Formula & System & Theory & Remark & Lattice thermal conductivity at 300 K with defect scattering from the mass difference only [W/m·K] \\
\hline
4H-silicon carbide & substitutional Cl on the C site (ClC), 4H, hexagonal carbon site, +3 charge state, defect density 1e20 cm⁻³, electron-phonon scattering neglected, isotropic average & PBEsol (partly with r2SCAN force constants) + T-matrix and Boltzmann transport & the same calculation in r2SCAN missed its lab check on dopants that give free carriers; from a small supercell, whose images affect the defect strongly & 318 \\